Computed values

Li2RaZnAs2 [P3m1] was studied in HSE06, where its calculated least direct gap equals 0.74 eV.
Fe2B2O5 [P-1] was studied in r²SCAN+U, where its spin polarisation of a current along its best direction equals 0.0 %, its largest altermagnetic splitting equals 0.00 eV and its mean altermagnetic splitting equals 0.000 eV.
MnUSnO6 [P312] was studied in r²SCAN+U, where its calculated least direct gap equals 0.70 eV.
Within r²SCAN, AcTcO3 [R-3c] is found to have a net magnetic moment of 0.40 μB per atom.
Hg2O [Cmcm] was studied in GGA-PBEsol, where its net magnetic moment equals 0.00 μB per atom.
Within HSE06, Y3GaO6 [Cmc21] is found to have a volume of 13.2 Å³ per atom.
KSrBiF6 [Imm2] was studied in HSE06, where its formation energy equals -3.11 eV per atom.
ScCr2Si6 [C222] was studied in r²SCAN, where its bulk modulus equals 132 GPa.